Computed values

With PBEsol, we obtain for NbMo3 in Immm (remark: without LO-TO splitting) a highest optical phonon frequency at Γ of 269 1/cm.

Calculations on BaCuIn<sub>3</sub> in I-4m2 with PBEsol (remark: without LO-TO splitting) yield a highest optical phonon frequency at Γ of 168 1/cm.

With PET-OMAD-S (machine-learned potential), we obtain for Sn2GeSiO8 in C2/m (remark: without LO-TO splitting) a highest optical phonon frequency at Γ of 794 1/cm.

With BEEF-vdW, we obtain for Ir<sub>2</sub>ZnZr in P4/mmm (remark: without LO-TO splitting) a highest optical phonon frequency at Γ of 211 1/cm.

With r2SCAN, we obtain for HgMg<sub>2</sub>O<sub>5</sub>Zn<sub>2</sub> in R3m (P = 6 GPa) (remark: without LO-TO splitting) a highest optical phonon frequency at Γ of 653 1/cm.

With r2SCAN, we obtain for O<sub>8</sub>Sc<sub>4</sub>Sn in C2/m (same cell size and shape as Ga<sub>4</sub>SnO<sub>8</sub>) (remark: without LO-TO splitting) a highest optical phonon frequency at Γ of 773 1/cm.

Calculations on P<sub>2</sub>SeTeZr<sub>2</sub> in Imm2 with PET-OMat-S (machine-learned potential) (remark: without LO-TO splitting) yield a highest optical phonon frequency at Γ of 296 1/cm.

With PET-OMat-S (machine-learned potential), we obtain for Ag<sub>2</sub>CdS<sub>4</sub>Ti in I-4 (remark: without LO-TO splitting) a highest optical phonon frequency at Γ of 387 1/cm.